When a Cl atom (bonded to Mo, and to Zr of the surface; one of 2 alike) of intact adsorbed MoOCl4 on hydroxylated (1̄11) face of monoclinic-phase ZrO₂ bearing 4.5 bridging OH groups per square nanometer (adsorbed at a surface density of 0.75 × 10¹⁴ per cm²) is calculated with HSE06 ΔSCF on r2SCAN+rVV10 geometries (remark: its lab check passed, but had no case like this; a bond of the surface opens), the Cl 2p3/2 core-level binding energy (CLBE, from the surface's pre-adsorption vacuum level, aligned to one measured peak) is 203.13 eV.
When Tc on Ti's site in rutile TiO2 (space group P42/mnm) (net spin 3 μB at charge 0 and 2 μB at charge -1) is calculated with HISS (remark: depends on the cell's size; this method missed its lab check), the acceptor ionization energy (-/0) is 3.53 eV and the (-/0) level's depth below the conduction band minimum is 0.62 eV.
When the reaction Pt(CH3)3(Cp)* → Pt(CH3)2(Cp)* + CH3* on Si-terminated PtSi(011) (axes b < a < c) precovered with 3.8 CH3 per nm² (lateral cell area: 1.58 nm²) is calculated with RPBE//rev-vdW-DF2 (remark: the saddle is mainly another motion than the bond's breaking; the reactant is unbound in this method, so this means little), the activation energy from the adsorbed reactant is 0.85 eV.
We ran rev-vdW-DF2 on the band of the C-C stretch of CH bonded to two C and Cu (mixed with the C-C stretch of CH bonded to two C; the lower in wavenumber of 2 such; one mode per cell) at the reacting site after the step RuCp2 → Ru(C5H5)* + C5H5* on bare Cu(111) (0.9 nm² cell) (remark: such values missed their lab check in r2SCAN+rVV10; the product may have lower forms) and found that its ω_harm is 1071 cm⁻¹.
When the band of the symmetric Hf-O stretch of OH bonded to Hf (mixed with the bend of OH bonded to Hf; antisymmetric Al-O stretch of OH bonded to two Al; one mode per cell) at the reacting site after the step O-H* + O-Hf(OH)3* → (O)2Hf(OH)2* + H2O (earlier: HfCl4 binds at O-H and loses Cl as HCl, then H2O replaces the grafted group's Cl with OH, releasing HCl (three times)) on hydroxylated α-Al2O3(0001), with 15.3 bridging OH per nm² (1.4 nm² cell) is calculated with r2SCAN+rVV10 (remark: such values missed their lab check in r2SCAN+rVV10; the product may have lower forms; less sure, as it couples to atoms that were held), the ω_harm is 615 cm⁻¹.
When the band of the Hf-Cl stretch of Cl bonded to Hf (one mode per cell) at the reacting site after the step HfCl4 → HfCl3* + Cl* on (2×2)-O/Ru(0001), 0.25 ML in hcp hollow sites (A_cell = 1.0 nm²) is calculated with GGA-PBEsol (remark: not checked against measurements; the product may have lower forms), the per-cell infrared absorption intensity for light polarized normal to the surface is 40 km/mol.
We ran GGA-PBEsol on La/H co-substituted polar orthorhombic ZrO₂, La at 3.12% of the cation sublattice and H at 1.56% of the anion sublattice (cell and ions relaxed to zero stress, single Zr₃₁LaO₆₃H SQS cell) and found that its ⟨ε^S⟩, static relative permittivity is 26.5, its static dielectric tensor component ε_11 at fixed strain, with 1 along the long axis a is 22.7, its constant-strain static dielectric constant, b-axis component is 28.9 and its polar-axis (c) static dielectric constant, strain-clamped is 27.9.
We ran DD-PBE0 on HSE06 geometries on the N_{O}-Ti_{In} complex in bixbyite indium oxide (space group Ia3̄, no. 206) (S = 1/2 center of charge +3 and roughly C1 symmetry, on the In site coordinated by 6 O at 2.19 Å on average) and found that its sum of In atomic spin populations is 0.03 electrons, its sum of N atomic spin populations is 0.65 electrons, its sum of O atomic spin populations is 0.35 electrons and its sum of Ti atomic spin populations is -0.02 electrons.
When the Au_{Si} defect in 3C-silicon carbide (N↑ − N↓ equivalent to 3 μB at q = 0 and 2 μB at q = -1) is calculated with HISS (remark: the spin is unsure; such barriers missed their lab check, and real ones can be far lower), the ΔE_b for e⁻ capture (Marcus), initial charge state 0 is 0.26 eV.
We ran ωB97M-V//r2SCAN+rVV10 on the ligand transfer F* + HCl → Cl* + HF, which hands Cl to a top Hf atom (originally bonded to 6 F) on HfOF₂ (amorphous) (A = 1.39 nm² per surface cell) (remark: not checked against measurements; one site of one small amorphous model) and found that its adsorption energy before reaction (negative if bound) is -0.51 eV, its overall reaction energy, separated reactants to separated products is 0.25 eV, its ΔE_rxn (separated reactants → adsorbed products, before desorption) is -0.08 eV and its energy of the desorbed gaseous product relative to its adsorbed state is 0.33 eV.
We ran harmonic transition-state theory on r2SCAN+rVV10//rev-vdW-DF2 on the surface reaction Si₃H₈* → SiH₃SiHSiH₃* + H* over IrSi(011), Si-terminated, axes b < a < c, with a preadsorbed F density of 5.1 per nm² (lateral cell area: 1.57 nm²) (remark: the same calculation in rev-vdW-DF2 missed its lab check on clean surfaces' barriers; any barrier to entering the layer is left out; the saddle is mainly another motion than the bond's breaking) and found that its log10 of the reactive sticking probability at 300 °C, assuming no blocking by the layer is 0.0.
When one strontium atom on an unsupported 1H-MoS₂ monolayer with two neighbouring columns of sulfur removed is calculated with HSE06+rVV10 on r2SCAN+rVV10 geometries (remark: the same calculation in r2SCAN+rVV10 missed its lab check; a lower state that displaces an atom of the sheet isn't counted), the E_ads at the most favorable site, referenced to the isolated atom, positive for binding is 4.60 eV and the energy relative to an adatom on the pristine sheet at its deepest site is -3.02 eV.
When randomly placed F atoms on Si sites in TiSi2 (space group Fddd) (6.2 per 100 lattice sites, or 9% of the Si sites) is calculated with GGA-PBEsol (remark: many defects may have changed form on relaxing), the typical F–F nearest-neighbor distance is 2.51 Å, the typical shortest F–Ti distance for each F atom is 2.03 Å, the typical shortest F–Si distance for each F atom is 2.65 Å, the typical Ti–Ti nearest-neighbor distance is 3.13 Å, the typical shortest Ti–Si distance for each Ti atom is 2.53 Å and the typical Si–Si nearest-neighbor distance is 2.48 Å.
We ran HSE on the C_{O}-S_{O} complex in alpha-quartz silica (+1 charge state, S = 1/2, symmetry close to C1) and found that its sum of C atomic spin populations is 0.73 electrons, its sum of O atomic spin populations is 0.10 electrons, its sum of S atomic spin populations is 0.10 electrons and its sum of Si atomic spin populations is 0.07 electrons.
We ran BEEF-vdW on rev-vdW-DF2 geometries on an ordered monolayer of the thiol C7H8S (R-SH → RS* + H*, R = benzyl, H* on a surface anion) on clean AlN(101̄0) surface (packing density 3.24 molecules/nm², 1 per supercell) (remark: this kind of calculation missed its lab check; such changes were mostly too negative) and found that its work function change upon coating (vacuum level shift, no band bending) is -0.64 eV.
When substitutional W on the Si site near the Si₃N₄ surface covered with SiO₂ (1.2 Å into the amorphous SiO2 from interface 2, at a site bonded to 1 N + 3 O, Fermi level at the VBM of amorphous Si3N4, against bcc W and Si) is calculated with r²SCAN (remark: one site in one model; includes a wider rearrangement of the stack; not converged with the cell's size; not checked against measurements), the formation energy (q = -2) is 9.79 eV.
We ran HSE06 on r2SCAN geometries on an In atom (bonded to 5 O at 2.03 to 2.24 Å) in amorphous indium gallium zinc oxide with an atomic ratio of In:Ga:Zn = 2:3:1 (pristine, quenched model 4) (remark: such values missed their lab check, which had only other elements; a learned potential made the glass; the sign means little, as η is near 1) and found that its ¹¹⁵In C_Q is -326 MHz.
When the Mg_{Hf}-Ti_{Hf} complex in m-hafnium oxide (N↑ − N↓ equivalent to 0 μB at q = -2 and 1 μB at q = -3) is calculated with HSE (remark: the pair isn't bound at some charges), the mass-weighted atomic displacement between the relaxed -2 and -3 charge states is 1.61 amu^½ Å and the maximum atomic displacement between charge states -2 and -3 is 0.12 Å.
We ran r2SCAN+rVV10 on the band of the rock of CH3 bonded to Si (mixed with the antisymmetric Si-C stretch of CH3 bonded to Si; the 2nd highest in wavenumber of 3 such; 2 modes per cell) at the reacting site after the step SiMe3(NMe2) → SiMe3* + NMe2* on half a monolayer of O in threefold-hollow sites on Mo(110), 2×1 (A_cell = 1.1 nm²) (remark: such values missed their lab check in r2SCAN+rVV10; the product may have lower forms) and found that its ω_harm (lowest mode of the band) is 751 cm⁻¹ and its harmonic wave number of the uppermost mode in the band is 765 cm⁻¹.
We ran harmonic transition-state theory on RPBE//rev-vdW-DF2 on the reaction IrCp(CO)* → Ir(CO)* + (Cp)* on Ir(211) (remark: the barrier may be far too high, as the top wasn't joined to the reactant; no saddle, as the path falls straight to the products) and found that its log10 k_b (s⁻¹ per site, unit coverages) at 300 °C is 4.5.
We ran RPBE on rescaled PBEsol geometries on the step along [1-210] (that of faces tilted towards (10-10)) on the (10-11) surface of Co (space group P63/mmc) (unreconstructed, terrace ending in a close pair of planes, one layer high, from the vicinal (30-32) surface with terraces 12.5 Å wide, second lowest-energy edge termination in PBEsol, whose least coordinated atom is Co with 6 neighbours) (remark: such dipoles came out smaller than the few measured ones) and found that its electric dipole moment of one repeat length of step (positive for work function change ΔΦ < 0) is 0.201 D.
When B substituting for Si at the coincidence interface of tetragonal MoSi₂(110) with Ti-terminated TiN(111) (0.71 nm² of interface per solute atom, surface cell ratio 4:9, relative rotation 0.1°, residual TiN strain 0.9% / 0.6%) is calculated with r²SCAN (remark: not checked against measurements; an idealized interface, with no sites tried inside the TiN; the conductor would break within itself first), the surface segregation energy from a substitutional site in bulk MoSi₂ to the TiN fracture surface (negative if favorable) is 0.23 eV.
When one Ca atom on free-standing monolayer 1H-WSe2 with two neighbouring Se vacancies in the upper face (where it lands from above, in a periodic sheet of 79 atoms) is calculated with HSE06+rVV10 on r2SCAN+rVV10 geometries, the ε_HOMO relative to E_vac on the atom's side is -4.60 eV and the lowest unoccupied level relative to vacuum on the atom side is -3.66 eV.
When tetragonal P42/nmc ZrO₂ with Sc and V substituting 3.12% and 3.12% of the cations, respectively (cell and ions relaxed to zero stress, single Zr₃₀ScVO₆₄ SQS cell) is calculated with HSE06 on r2SCAN+rVV10 geometries (remark: the same calculation in r2SCAN+rVV10 missed its lab check), the energy difference from the polar Pca2_1 phase, E − E(Pca2_1) is 5.2 meV per formula unit.
When SiH₃N(CH₃)₂* → N(CH₃)₂* + SiH₃* on Co-precovered, Si-terminated CoSi₂(111) (5.4 Co/nm²) (lateral cell area: 1.12 nm²) is calculated with r2SCAN+rVV10//rev-vdW-DF2 (remark: the same calculation in rev-vdW-DF2 missed its lab check on clean surfaces' barriers; may include the slab's own magnetism; it binds differently on the clean surface; the clean surface's value is doubtful), the transition-state destabilisation relative to the clean surface, both energies referenced to the gas (positive = less stable) is -1.15 eV.
When Co on Zn's site in MgZn7Se8 (space group F-43m) (an ordered alloy, on the 4b site with 4 Se neighbours at a mean 2.47 Å) is calculated with r²SCAN, the Bader charge of the Co atom in charge state 0 is 0.84 e and the Bader charge of the Co atom in charge state -1 is 0.55 e.
When attack by H₂O₂, with retention of its O–O bond, that ruptures the Ti–O bond of a Ti(OH)F₂-OTi(OH)₃ cluster representing TiO₂ in aqueous medium (3 additional explicit waters, etchant concentration 1 mol/L, via initial coordination of the entering group to the metal) is calculated with PBE0-D3(BJ)/SMD//B3LYP-D4 (remark: this method missed its lab check; includes the metal's uptake of water; the metal may hold too few waters; forms with a further bridge, which can be much lower, were left out), the ΔG of INT3 vs. separated reactants (bond intact, new ligand other than H2O on the metal, 25 °C) is -41.4 kJ/mol, the Gibbs free energy of the fourth transition state (Ti-O bond cleavage) relative to the separated reactants at 25 °C is 3.1 kJ/mol and the relative Gibbs energy of the post-reaction complex (25 °C, separated reactants as zero) is -22.5 kJ/mol.
When an As dangling bond (backed by one Al, one Ga and one In) near the interface of Al2O3 on As-terminated In0.5Ga0.5As(001) (1.0 Å into the In0.5Ga0.5As from interface 2, the lower As-terminated (001) face of In0.5Ga0.5As against Al2O3, total charge -1, reaction: As-H → bare As + H in a nearby bond) is calculated with r²SCAN (remark: one path at one site in one model; the bonds that change differ from those named; only H's modes are counted, with one too many at the saddle; not checked against measurements), the zero-point energy contribution to the forward reaction barrier for hydrogen (¹H) is -0.063 eV, the ZPE correction to E_a,fwd with D in place of H is -0.045 eV, the ΔZPE‡_rev (H) is -0.066 eV, the zero-point contribution to the barrier of the back reaction with deuterium is -0.046 eV, the zero-point energy correction to the reaction energy, with hydrogen is 0.002 eV and the zero-point energy contribution to ΔE of reaction, with deuterium is 0.001 eV.
When gaseous Rh(vtms)(CO) (name: carbonyl(vinyltrimethylsilane)rhodium) is calculated with ωB97M-V//ωB97X-D3(BJ) (remark: not checked against measurements), the adiabatic ionisation energy to the rearranged cation is 6.45 eV.
We ran LC-ωPBE-D3(BJ)/SMD//B3LYP-D4 on the breaking of the Si-N bond of the SiN_x model cluster Si(NH₂)(OH)₂-NHSiH₃ by the H₃PO₄/H₃O⁺ pair in water (with 3 extra water molecules treated explicitly, 1 mol L⁻¹ preassembled etchant, via an associative pathway) (remark: this method missed its lab check; probably overstates the barrier, as another protonated group would leave first; ωB97M-V's Si-N barriers are far below those from measured etch rates) and found that its activation free energy at 25 °C (largest rise from the reactants or any earlier minimum) is 20.9 kJ/mol and its log10(k_Eyring/s⁻¹) per bond at 25 °C with 1 mol/L pre-associated etchant is 9.1.
When an O vacancy with added 2 H near the interface of La-doped HfO2/SiO2 on Si(001) (0.2 Å into amorphous HfO₂ from interface 2 = first SiO₂/HfO₂ boundary) is calculated with HSE (remark: one site in one model; includes a wider rearrangement of the stack; a lower structure may be missing; the passivant doesn't stay bonded at the defect; its depth differs with its charge; not checked against measurements), the E_b(2 H), free-atom reference, positive if bound, E_F at E_V(Si) is 4.85 eV.
We ran r²SCAN on a Zn atom (bonded to 4 O; 3.25 Å from the defect) at interstitial H (charge +1; as a hydroxyl; nearest metals In at 2.6 Å, In at 2.7 Å, In at 2.8 Å, Zn at 3.0 Å and In at 3.1 Å) in amorphous indium zinc oxide with an atomic In:Zn ratio of 1:1 (remark: not checked against measurements; a learned potential made the glass; without the cell's charged background, about 0.2 eV higher per unit of positive charge; with the core hole its sign may differ) and found that its ΔE_B(Zn 1s, initial state) with respect to the pristine-film Zn average is 0.19 eV and its Zn 1s binding energy shift without final-state effects, relative to the same atom in the absence of the defect is 0.04 eV.